At the r2SCAN ΔSCF on r2SCAN+rVV10 geometries level, a surface Mo atom (bonded to O and 10 Mo, and to Cl of the adsorbate; 1.1 Å below the adsorbate-free surface's top heavy atom; one of 4 alike) beside the adsorbed product of the step TiCl4 → TiCl3* + Cl* on Mo(110), with half a layer of O in threefold hollows (2×1) (coverage 0.89 per nm²) (remark: its lab check passed, but had no case like this; the product may have lower forms) shows a Mo 3d5/2 BE (vs. EF, one-point calibration to experiment) of 228.04 eV, a Mo 3d5/2 chemical shift referenced to the substrate's own Mo 3d5/2 line of 0.14 eV, an initial-state contribution to the Mo 3d5/2 core-level shift relative to the substrate peak of 0.31 eV and a final-state (screening) contribution to the Mo 3d5/2 binding energy shift from the substrate line of -0.17 eV.